Calculated properties

DFT (PBEsol) predicts that the (110) surface of VMo8 in I4/mmm (13.2 Å film) has a work function of 4.63 eV.
MS1 gives a thin film exposing the (10-11) face of magnesium diboride (MgB2) (thickness of about 11 Å, with substitution of the outermost Mg by Au) a work function of 4.45 eV.
DFT (r2SCAN) predicts that a (10-10) slab of MgYNi2Si2 in P-3m1, trigonal (10.5 Å thick film) has a work function of 4.72 eV.
r2SCAN+SOC gives a (100) slab of BaPt2Al2 in P4/nmm, tetragonal (4.4 Å thick film) a work function of 3.01 eV.